ωB97X-D3(BJ) gives gaseous MoBr3⁺ (triplet, cation of: molybdenum tribromide) a shortest Mo-Br distance (center to ligand) of 2.289 Å, a longest Mo-Br distance (center to ligand) of 2.307 Å, a smallest Br-Mo-Br angle of 115 degrees and a largest Br-Mo-Br angle of 129 degrees.